Zn2GeSiAs4 [I-4] by DFT-r2SCAN → electronic permittivity by r2SCAN 12.12
TiSnO4 [Cmm2, #35] by DFT-r2SCAN → electronic permittivity by r2SCAN 5.06
Cs4GaAlBi4 [P2_1/m, #11] by DFT-r2SCAN → electronic permittivity by r2SCAN 7.48
Cs2HgSnTe4 [I-42m] by DFT-r2SCAN → electronic permittivity by r2SCAN 6.84
MgTi2Ge2O9 [C2/c, #15] by DFT-r2SCAN → electronic permittivity by r2SCAN 4.83
Cs8Zn3BeTi4O16 [P1, #1] by DFT-r2SCAN → electronic permittivity by r2SCAN 3.43
SrCaZnP2 [Cmc2_1, #36] by DFT-r2SCAN → electronic permittivity by r2SCAN 8.17
RaTiO3 [P4mm, #99] by DFT-r2SCAN → electronic permittivity by r2SCAN 5.18